Computed values

At the transition-state theory on HSE06-D3(BJ)//r2SCAN+rVV10 level, the reaction Mo(CO)3(cht·H)* + H2 → Mo(CO)2(cht·H)(H2)* + CO on amorphous SiO2 with 4.1 OH per nm², carrying the product of O-H* + Mo(cht)(CO)3 → O-Mo(CO)3(cht·H)* (1.45 nm² cell, gas at 10 Pa) (remark: not checked against measurements; from a constrained structure, not a true saddle; one patch of a glass that a learned potential made; the slab has a lower form; with estimated vibrations) shows a log10 of net reaction events per site per second at 150 °C, disregarding competing reactions of -10.5, a log10 of net reaction events per site per second at 250 °C, disregarding competing reactions of -8.1, a log10 of net reaction events per site per second at 350 °C, disregarding competing reactions of -6.4 and a log10 of net reaction events per site per second at 450 °C, disregarding competing reactions of -5.3.
At the transition-state theory on r2SCAN+rVV10 level, the reaction AlMe2(OiPr) → AlC4H10O* + CH3* (AlMe2(OiPr) = isopropoxodimethylaluminium) at a full inhibitor layer of acetylacetone (enol) (bound by Hacac → C5H7O2* + ½ H2; 2.7 per nm²), less one molecule per cell, on pristine W(110) (lateral cell area 1.48 nm², under 10 Pa of gas) (remark: not checked against measurements; from a constrained structure, not a true saddle; the product can fall back, so it assumes a further step that takes 1 s; with estimated vibrations) shows a log10 of net reaction events per site per second at 150 °C, disregarding competing reactions of 4.1, a log10 of net reaction events per site per second at 250 °C, disregarding competing reactions of 3.5 and a log10 of net reaction events per site per second at 350 °C, disregarding competing reactions of 3.0.
At the transition-state theory on optB88-vdW//r2SCAN+rVV10 level, the reaction O-H* + Ru(EtCp)2 → O-Ru(EtCp)* + EtCpH (Ru(EtCp)2 = bis(ethylcyclopentadienyl)ruthenium) at a full inhibitor layer of butanethiol (bound by BuSH + OH* → C4H9S* + H2O; 3.3 per nm²), less one molecule per cell, on a-HfO₂ (6.7 OH/nm²) (lateral cell area 1.19 nm², under 10 Pa of gas) (remark: not checked against measurements; a lower path may exist; one patch of a glass that a learned potential made; the product can fall back, so it assumes a further step that takes 1 s; with estimated vibrations) shows a log10 of net reaction events per site per second at 150 °C, disregarding competing reactions of -15.4, a log10 of net reaction events per site per second at 250 °C, disregarding competing reactions of -12.6 and a log10 of net reaction events per site per second at 350 °C, disregarding competing reactions of -10.0.
At the transition-state theory on optB88-vdW//r2SCAN+rVV10 level, the reaction HfCl4 → HfCl3* + Cl* at a full inhibitor layer of HCOOH (bound by HCOOH → CHO2* + ½ H2; 7.6 per nm²) on pristine Ru(0001) (lateral cell area 1.57 nm², under 10 Pa of gas) (remark: not checked against measurements; from a constrained structure, not a true saddle; the inhibitors move aside, over an unknown barrier; the product can fall back, so it assumes a further step that takes 1 s; with estimated vibrations) shows a log10 of net reaction events per site per second at 150 °C, disregarding competing reactions of -9.7, a log10 of net reaction events per site per second at 250 °C, disregarding competing reactions of -10.4 and a log10 of net reaction events per site per second at 350 °C, disregarding competing reactions of -10.8.
At the transition-state theory on rev-vdW-DF2//r2SCAN+rVV10 level, the reaction NH2* + EtSH → SEt* + NH3 (EtSH = ethanethiol) on amorphous Si3N4 with 4.3 NH2 and 4.3 NH per nm² (1.16 nm² cell, gas at 10 Pa) (remark: this method missed its lab check on sticking probabilities; its edge-sharing tetrahedra may be unusually reactive; one patch of a glass that a learned potential made; the slab has a lower form) shows a log10 of net reaction events per site per second at 150 °C, disregarding competing reactions of -6.8, a log10 of net reaction events per site per second at 250 °C, disregarding competing reactions of -5.6, a log10 of net reaction events per site per second at 350 °C, disregarding competing reactions of -4.8 and a log10 of net reaction events per site per second at 450 °C, disregarding competing reactions of -4.2.
At the transition-state theory on r2SCAN+rVV10 level, the reaction Mo(cht)(CO)3 → Mo(cht)(CO)2* + CO (Mo(cht)(CO)3 = tricarbonyl(cycloheptatriene)molybdenum) at a full inhibitor layer of bis(dimethylamino)dimethylsilane (bound by SiMe2(NMe2)2 + H* → SiC4H12N* + C2H7N; 1.8 per nm²), less one molecule per cell, on a-Al₂O₃ (7.2 OH/nm²) (lateral cell area 1.11 nm², under 10 Pa of gas) (remark: not checked against measurements; one patch of a glass that a learned potential made; the slab has a lower form; with estimated vibrations) shows a log10 of net reaction events per site per second at 150 °C, disregarding competing reactions of -7.2, a log10 of net reaction events per site per second at 250 °C, disregarding competing reactions of -6.3 and a log10 of net reaction events per site per second at 350 °C, disregarding competing reactions of -5.6.
At the transition-state theory on rev-vdW-DF2//r2SCAN+rVV10 level, the reaction MoOCl4 → MoOCl3* + Cl* at a full inhibitor layer of pyridine (bound by pyridine → C5H4N* + ½ H2; 4.6 per nm²), less one molecule per cell, on pristine Mo(110) (lateral cell area 1.54 nm², under 10 Pa of gas) (remark: not checked against measurements; from a constrained structure, not a true saddle; the inhibitors move aside, over an unknown barrier; with estimated vibrations) shows a log10 of net reaction events per site per second at 250 °C, disregarding competing reactions of 4.2, a log10 of net reaction events per site per second at 400 °C, disregarding competing reactions of 4.1 and a log10 of net reaction events per site per second at 550 °C, disregarding competing reactions of 4.0.